Calculated properties

We ran LDA on TaWCo6 (P-6m2, no. 187) and found that its density of states within about 0.2 eV of the Fermi level is 0.947 states/eV per atom.
When LaNi2Ge2 (I4/mmm, no. 139) (uniaxially strained by +0.5% along [001]) is calculated with LDA, the density of states within about 0.2 eV of the Fermi level is 0.780 states/eV per atom.
When CSi2 (P-3m1) (+1.5% uniaxial strain along [11-20], other dimensions held) is calculated with GGA-PBEsol, the density of states within about 0.2 eV of the Fermi level is 0.210 states/eV per atom, the energy relative to the unstrained cell is 1.892 meV/atom and the uniaxial stress, positive in tension is 3.421 GPa.
When WC2 (P6222) is calculated with GGA-PBE, the density of states within about 0.2 eV of the Fermi level is 0.324 states/eV per atom.
When Fe (Fm-3m) is calculated with GGA-PBE (remark: doubtful), the density of states within about 0.2 eV of the Fermi level is 1.728 states/eV per atom, the mean Fermi velocity is 3.589 10⁵ m/s, the shear modulus (Hill average) is 170.0 GPa, the Young's modulus (Hill average) is 425.9 GPa, the elastic constant C11 is 422.5 GPa and the elastic constant C12 is 218.9 GPa. As measured, Fe (Im-3m) has a shear modulus of 80.26 GPa (298 K, 99.9% Fe) and a Young's modulus of 210 GPa (welded).
We ran PW91 on SnCSi6 (R3m, no. 160) and found that its density of states within about 0.2 eV of the Fermi level is 0.085 states/eV per atom.
When MoReSSe3 (P3m1, no. 156) (at a pressure of 1 GPa) is calculated with LDA, the density of states within about 0.2 eV of the Fermi level is 0.547 states/eV per atom.
When TiMo (Cmme, no. 67) is calculated with r²SCAN, the density of states within about 0.2 eV of the Fermi level is 1.257 states/eV per atom.
When rock-salt AlAs (Fm-3m, no. 225) is calculated with GGA-PBE, the density of states within about 0.2 eV of the Fermi level is 0.418 states/eV per atom and the mean Fermi velocity is 7.398 10⁵ m/s.
When InSrH3 (Pm-3m) (on the lattice of LiSrH3) is calculated with SCAN, the density of states within about 0.2 eV of the Fermi level is 0.353 states/eV per atom.
When RePC (Pmm2, no. 25) is calculated with GGA-PBE, the density of states within about 0.2 eV of the Fermi level is 0.326 states/eV per atom.
When Ta2VC2Si (I4mm) (on the lattice of Ta2NbC2Si) is calculated with r²SCAN, the density of states within about 0.2 eV of the Fermi level is 0.309 states/eV per atom.
We ran GGA-PBE on Gd2NiAlO6 (P4/mmm, no. 123) (at a pressure of 4.5 GPa) and found that its density of states within about 0.2 eV of the Fermi level is 0.099 states/eV per atom and its spin polarisation near the Fermi level is 0.69 %.
When L12 PdCu3 (Pm-3m) is calculated with LDA, the density of states within about 0.2 eV of the Fermi level is 0.369 states/eV per atom.
When 1T-NbSe2 (P-3m1) (-3% biaxial strain in the (0001) plane, other dimensions held) is calculated with GFN1-xTB (tight binding), the density of states within about 0.2 eV of the Fermi level is 1.105 states/eV per atom and the mean Fermi velocity is 2.447 10⁵ m/s.
When D03 Fe3Ge is calculated with PW91 (remark: doubtful), the density of states within about 0.2 eV of the Fermi level is 0.766 states/eV per atom.
We ran LDA on CuZnAsF (P3m1, no. 156) (at a pressure of 6 GPa) and found that its density of states within about 0.2 eV of the Fermi level is 0.312 states/eV per atom and its mean Fermi velocity is 6.147 10⁵ m/s.
We ran GGA-PBE on orthorhombic PtSi (Pnma) (+2% biaxial strain in the (001) plane) and found that its density of states within about 0.2 eV of the Fermi level is 0.241 states/eV per atom, its energy relative to the unstrained cell is 9.381 meV/atom and its mean in-plane stress, positive in tension is 4.715 GPa.
When hcp Cu (+2.4% biaxial strain in (11-20), no Poisson relaxation) is calculated with GGA-PBE, the density of states within about 0.2 eV of the Fermi level is 0.336 states/eV per atom, the mean Fermi velocity is 9.494 10⁵ m/s and the mean in-plane stress, positive in tension is 6.395 GPa.
We ran GGA-PBE on Au3Ga (Pm-3m, no. 221) and found that its density of states within about 0.2 eV of the Fermi level is 0.391 states/eV per atom, its mean Fermi velocity is 8.765 10⁵ m/s, its shear modulus (Hill average) is 13.20 GPa, its Young's modulus (Hill average) is 38.24 GPa, its elastic constant C11 is 131.7 GPa and its elastic constant C12 is 117.6 GPa.
We ran r²SCAN on FePtMnNi (Pmmm, no. 47) and found that its density of states within about 0.2 eV of the Fermi level is 0.507 states/eV per atom, its mean Fermi velocity is 4.846 10⁵ m/s, its spin polarisation near the Fermi level is -39.69 % and its largest spin moment on one atom is 3.834 μB.
We ran LDA on SiGa (I-4m2, no. 119) and found that its density of states within about 0.2 eV of the Fermi level is 0.431 states/eV per atom and its mean Fermi velocity is 11.55 10⁵ m/s.
When TaAs (P-6m2) is calculated with WC, the density of states within about 0.2 eV of the Fermi level is 0.144 states/eV per atom.
When hexagonal close-packed Mg ((10-10) plane strained biaxially by +1.5%) is calculated with GGA-PBEsol, the density of states within about 0.2 eV of the Fermi level is 0.415 states/eV per atom, the energy relative to the unstrained cell is 1.889 meV/atom and the mean in-plane stress, positive in tension is 0.876 GPa.